According to PET-OMAD-S (machine-learned potential), ordered Ta0.25Nb0.75Pd2 (Immm, #71) (remark: doubtful: the cell and its end members may not have kept one structure) has a mixing enthalpy with respect to I4/mmm TaPd2 and I4/mmm NbPd2 of -0.724 meV atom⁻¹.

According to PBEsol, the (110) surface of Zr2NbCN2 (I4/mmm, #139) (film 9.0 angstroms in thickness) has a surface energy σ of 1.69 J m⁻².

At the HSE06 level, Mg3Y3PtCuZn (P3, #143) shows a density of states within about 0.4 eV of the Fermi energy of 0.656 states/eV per atom.

According to mBEEF, the (010) surface of In2HfSiO7 (Cm, #8) (film 8.8 angstroms in thickness) has an electron affinity χ of 4.11 eV.